Calculated properties

Calculations on an O vacancy holding one H in amorphous In-Ge oxide (In:Ge = 5:1) (charge -1, with H bonded to In at 1.93 Å, In at 2.02 Å, In at 2.41 Å, and 2.46 Å from the nearest O) with r2SCAN (remark: a learned potential made the glass; this method's wavenumbers just missed their lab check) yield a highest-frequency H vibrational mode (harmonic) of 1224 cm^-1 and a Bader charge on H of -0.51 e.

With r2SCAN, we obtain for an O vacancy holding one H in amorphous In-Nb oxide (In:Nb = 5:1) (charge -1, with H bonded to In at 1.79 Å, Nb at 2.19 Å, and 2.51 Å from the nearest O) (remark: a learned potential made the glass; this method's wavenumbers just missed their lab check) a highest-frequency H vibrational mode (harmonic) of 1567 cm^-1 and a Bader charge on H of -0.46 e.

Calculations on H_i defect in amorphous In-Sn oxide, cation ratio In:Sn = 9:1 (q = -1, H–In = 1.87 and 2.30 Å, nearest O at 2.48 Å from H) with r2SCAN (remark: a learned potential made the glass; this method's wavenumbers just missed their lab check) yield a highest-frequency H vibrational mode (harmonic) of 1304 cm^-1 and a Bader charge on H of -0.46 e.

Calculations on H_i defect in amorphous In-La oxide, cation ratio In:La = 5:1 (q = -1, H–In = 1.78 and 2.11 Å, nearest O at 2.64 Å from H) with r2SCAN (remark: a learned potential made the glass; this method's wavenumbers just missed their lab check) yield a highest-frequency H vibrational mode (harmonic) of 1639 cm^-1 and a Bader charge on H of -0.44 e.

With r2SCAN, we obtain for interstitial H in non-crystalline SnO₂ (q = -1, H–Sn = 1.83 and 1.84 Å, nearest O at 2.41 Å from H) (remark: a learned potential made the glass; this method's wavenumbers just missed their lab check) a highest-frequency H vibrational mode (harmonic) of 1699 cm^-1 and a Bader charge on H of -0.40 e.

With r2SCAN, we obtain for H at an interstitial site in amorphous In-Hf-Zn oxide (In:Hf:Zn = 3:1:2 at. ratio) (charge: -1, H–Zn bond: 1.75 Å, H–In bond: 1.84 Å, nearest O to H: 2.41 Å) (remark: a learned potential made the glass; this method's wavenumbers just missed their lab check) a highest-frequency H vibrational mode (harmonic) of 1665 cm^-1 and a Bader charge on H of -0.44 e.

Calculations on H at an interstitial site in amorphous In-Ga-Mg oxide (In:Ga:Mg = 1:1:1 at. ratio) (-1 charge state, H coordinated by three In (1.86, 2.17, 2.18 Å) and 2.44 Å from the closest O) with r2SCAN (remark: a learned potential made the glass; this method's wavenumbers just missed their lab check) yield a highest-frequency H vibrational mode (harmonic) of 1349 cm^-1 and a Bader charge on H of -0.45 e.